First-principles data

Ga3PAs2 (space group P3m1), +1.5% shear strain between [0001] and [1-100] by RPBE → electron effective mass m* 0.05 m_0